Task: estimate the PBEsol result for the neutral point defect V(Si) in 3R-CaSi2 (R-3m) (cell size N_atoms = 48) (remark: doubtful: the average over energy may be far from the value at the Fermi level itself, and can even change the other way).
Answer: density of states within about 0.4 eV of the Fermi level 0.290 states/eV per atom

Task: estimate the PBEsol result for CdTe (P3m1).
Answer: lattice constant a 4.585 Å and lattice constant c 7.520 Å

Q: What does r2SCAN give for the (0001) surface plane of 4H diamond (C) (P63/mmc) (12.4 Å slab, dangling bonds saturated with H)?
A: The distance between the film's outermost nuclei other than H is 10.82 Å and the shortest distance between two atoms other than H is 1.530 Å.

Q: What does SCAN give for CoAg (P-6m2)?
A: The magnetic moment is 0.88 μB/atom.

Q: What does PBEsol give for the neutral point defect V(Sc) (site 2 of 2) in ordered ScGa0.5Al0.5O3 (R3) (cell size N_atoms = 40)?
A: The calculated widest gap near the Fermi level is 4.305 eV and the calculated gap between filled and empty levels is 0.000 eV.

Q: What does PET-MAD-S 1.6 (machine-learned potential) give for Si3Ge2Sn (Imm2) (remark: without LO-TO splitting)?
A: The highest zone-center phonon is 462 cm-1.

Task: estimate the revPBE result for the neutral point defect V(Ti) in TiSrLiH6 (F-43m) (36-atom host supercell, chemical potentials taken from the elemental phases) (remark: doubtful: it includes the strain energy of another functional's geometry).
Answer: formation energy 4.07 eV

Task: estimate the r2SCAN result for the neutral point defect V(In) (site 1 of 7) in ordered In0.875Al0.125As0.75Sb0.25 (Pm) (cell size N_atoms = 32).
Answer: calculated gap between filled and empty levels 0.000 eV

Task: estimate the r2SCAN result for the (001) surface plane of MnP (Pnma) (5.8 Å thick film) (remark: doubtful).
Answer: work function 5.06 eV

Q: What does PBEsol give for the (100) surface plane of AuCeSb2 (P4/nmm) (8.8 Å thick film)?
A: The mean distance to the nearest neighbour is 2.910 Å, the distance between the film's outermost nuclei is 6.927 Å and the shortest distance between two atoms is 2.708 Å.

Task: estimate the WC result for TaSiC2 (R3m).
Answer: density of states within about 0.4 eV of the Fermi level 0.344 states/eV per atom

Q: What does PBEsol give for the (110) surface plane of half-Heusler BiCuMg (F-43m) (9.0 Å thick film)?
A: The mean distance to the nearest neighbour is 2.671 Å, the distance between the film's outermost nuclei is 6.935 Å and the shortest distance between two atoms is 2.559 Å.